Be3WN4 (beryllium tungsten nitride) (space group Pmn21), temperature: 300 by Boltzmann equation in r2SCAN -> Tr(κ_L)/3 (r2SCAN, T = 300 K) 29.8 W m-1 K-1, smallest principal value of the lattice thermal conductivity tensor at 300 K from the Boltzmann transport equation with r²SCAN 25.68 W m-1 K-1, lattice thermal conductivity anisotropy ratio κ_max/κ_min at 300 K (BTE, r2SCAN) 1.25, average phonon linewidth-to-frequency ratio at 300 K from the Boltzmann transport equation with r2SCAN 0.6 %, proportion of κ_L due to wave-like phonon tunnelling at 300 K (Boltzmann equation, r2SCAN) 1 %